HSE06 run on c-BN, boron on the nitrogen site (B_N), charge -1, spin 1/2, about C3v symmetry, nucleus: B with 3 N at 1.57 to 1.59 Å and 1 B at 1.60 Å, 1.6 Å from the atom with the most spin, mean of 3 alike finished: ¹¹B quadrupolar coupling constant C_Q = -2.64 MHz, asymmetry parameter of the electric-field-gradient (EFG) tensor = 0.11, spin-up minus spin-down electron count in the atom's Voronoi cell = 0.025 electrons, s-projected spin magnetization within the atom's PAW sphere = 0.002 electrons, spin-up minus spin-down p occupation in the atom's PAW sphere = 0.010 electrons
TASK on r2SCAN geometries run on Sb_Ge-doped rutile-type GeO2 (P42/mnm) at 4.17% Ge-site occupancy (1.5×10^21 cm^-3), periodic array of neutral dopants, at the undoped r2SCAN lattice, no spin-orbit coupling (remark: not checked against measurements) finished: folding-corrected band slope dE/dk at the Fermi surface relative to the undoped band's = 1.03, unfolded-band spectral weight at k_F = 85 %, fraction of the band's weight on antimony at the Fermi surface = 12 %, site-projected band weight at the Fermi surface (replaced atom, before doping) = 2.4 %
r²SCAN run on α-Al2O3 (R-3c, no. 167), complex formed by chlorine at the oxygen position and silicon at the aluminum position (Cl_O–Si_Al), in its lowest form at each charge (remark: the pair may not be bound; its two charges lie on unlike sites or axes; not checked against measurements) finished: (0/2+) defect level above the top of the valence band = 5.30 eV, ∂(ε(+2/0) − E_VBM)/∂P = 26 meV/GPa, ∂(E_CBM − ε(+2/0))/∂P = 23 meV/GPa
HSE06 run on Cu2 O1 (Pn-3m, no. 224), complex formed by sodium at the copper position and the hydrogen interstitial (Na_Cu–H_i), in its lowest form at each charge (remark: not checked against measurements) finished: V_rel (q = 0) = 9.8 Å^3
HSE06 on r2SCAN geometries run on a-In-Zn-O (cation ratio In:Zn = 1:2), O atom (bonded to 2 In and 2 Zn; 3.61 Å from the defect) at interstitial H (charge -1; as a hydroxyl; nearest metals Zn at 2.2 Å, In at 2.5 Å, Zn at 2.5 Å, Zn at 2.6 Å and Zn at 2.7 Å) (remark: such values missed their lab check; a learned potential made the glass; it may ionize in a larger cell; metals trap two of the electrons, and in HSE06 such forms are almost never as stable as charge +1; includes a lasting rearrangement of the glass; the sign means little, as η is near 1) finished: nuclear quadrupole coupling constant C_Q of ¹⁷O = -1.82 MHz
RPBE ΔSCF on r2SCAN+rVV10 geometries run on adsorbate-free Pt(111), C atom (in C2H5; bonded to 3 H and C) of the adsorbed product of the step ZnEt2 → ZnEt* + Et*, coverage 0.94 per nm² (remark: not checked against measurements; the program warned about the relaxation's electronic state; the product may have lower forms) finished: C 1s core-level shift vs. C bonded to 3 H and C in gaseous DEZ (adsorbate-free surface work function added) = -1.22 eV
rev-vdW-DF2 run on atomic oxygen occupying a subsurface interstice of silicon/titanium-terminated Ti5Si3(0001), the most weakly bound atom of an adsorbed layer of 4.2 O atoms/nm² (2 per cell), with the others left on the surface, most stable site up to 2.15 Å deep finished: lowest of the three vibrational frequencies of O (host atoms fixed) = 395 1/cm, O vibrational frequency (second highest of three modes, frozen lattice) = 397 1/cm, highest of the three O normal-mode frequencies in a rigid host = 475 1/cm
r2SCAN with semicore states run on a-Ga-Zn-O (cation ratio Ga:Zn = 1:2), Zn atom (bonded to 4 O at 1.94 to 2.13 Å), defect-free, quenched sample 7 (remark: such values missed their lab check; a learned potential made the glass) finished: C_Q(⁶⁷Zn) = 33.9 MHz
PBEsol run on adsorbed Rh2 cluster on otherwise adsorbate-free wurtzite ZnO(10-10), lowest form found, unreacted with the surface (remark: the same calculation in r2SCAN+rVV10 missed its lab check; the intact adatom is only metastable; rests on an intact structure that is metastable against reacting with the surface) finished: island binding energy per atom with respect to well-separated adatoms (> 0 if bound) = 0.89 eV, reaction energy for cluster(N) → cluster(N−1) + isolated adatom, all adsorbed = 1.78 eV
CCSD(T)//ωB97X-D3(BJ) run on homogeneous gas reaction in which BBr3 and GeH4 swap ligands to yield BHBr2 and GeH3Br (remark: not checked against measurements) finished: ΔH_rxn at 298 K = -8.6 kJ mol⁻¹
HSE06 run on wurtzite AlN, complex formed by titanium at the aluminum position and zinc at the aluminum position (Ti_Al–Zn_Al), in its lowest form at each charge (remark: not checked against measurements) finished: hydrostatic strain-induced shift in formation energy for charge state q = -1 at ΔV/V = -1.5%, with E_F at the valence band maximum = 174 meV, hydrostatic strain-induced shift in formation energy for charge state q = -1 at ΔV/V = +1.5%, with E_F at the valence band maximum = -172 meV, formation enthalpy change of the defect in charge state -1 with -2% equibiaxial strain in the (001) plane, Fermi energy at the valence-band edge = 630 meV, formation enthalpy change of the defect in charge state -1 with +2% equibiaxial strain in the (001) plane, Fermi energy at the valence-band edge = -666 meV, change in defect formation energy at -1% strain under uniaxial stress along [100] for charge state -1, most favorable orientation, Fermi level at the VBM = 112 meV, change in defect formation energy at +1% strain under uniaxial stress along [100] for charge state -1, most favorable orientation, Fermi level at the VBM = -125 meV
binary-encounter-Bethe (BEB) theory on G0W0 levels//ωB97X-D3(BJ) run on gaseous Se(NEtMe)(OH), name: (ethylmethylamido)(hydroxo)selenium (remark: not checked against measurements) finished: Maxwellian-averaged ionization rate coefficient at an electron temperature of 2 eV = 6.1e-16 m³/s, Maxwellian-averaged ionization rate coefficient at an electron temperature of 3 eV = 4.2e-15 m³/s, Maxwellian-averaged ionization rate coefficient at an electron temperature of 5 eV = 2.5e-14 m³/s, Maxwellian-averaged ionization rate coefficient at an electron temperature of 10 eV = 1.2e-13 m³/s
r2SCAN+rVV10 run on amorphous SiO2 with 4.1 OH per nm², loss peak (mostly the O-H stretch of weakly hydrogen-bonded OH bonded to Si; the higher in wavenumber of 2 such) in the infrared difference spectrum (after less before, reacting groups only, field normal to the surface, 20 cm-1 line width) of the step O-H* + O-HfBr3* → (O)2HfBr2* + HBr (earlier: HfBr4 binds at O-H and loses Br as HBr), 1.5 nm² cell (remark: not checked against measurements; one small patch, and a learned potential made the glass; the product may have lower forms) finished: equivalent single-line IR intensity of the bleach (peak-height basis, per cell) = 110 km/mol
r²SCAN run on Al3 Ni2 (P-3m1, no. 164), vacancy-mediated platinum diffusion, on Al's site, paired with a vacancy of Al finished: net Bader charge of the Pt atom in the transition state = -2.82 e, transition-state platinum magnetic moment = 0 μB, defect relaxation volume in the saddle-point configuration = -5.8 Å^3, d_min(Pt-Al) at the TS = 2.50 Å, d_min(Pt-Ni) at the TS = 2.77 Å
ωB97X-D3(BJ) run on the transition state of the gas-phase protolysis WO2Cl2 + CH3CH2OH → WO2(CH3CH2O)Cl + HCl, singlet path finished: imaginary frequency magnitude = 652 1/cm, Hirshfeld charge of the first reactant fragment = -0.13 e
r2SCAN+rVV10//rev-vdW-DF2 run on CO* elimination from Ir(acac)(CO)2* to Ir(acac)(CO)* on Ir(111) precovered by 15.5 Zn per nm², 1.61 nm² cell, acac: acetylacetonate (remark: the same calculation in rev-vdW-DF2 missed its lab check on clean surfaces' barriers; it binds differently on the clean surface) finished: difference in gas-referenced transition-state energy between the covered and clean surfaces (covered − clean) = 3.12 eV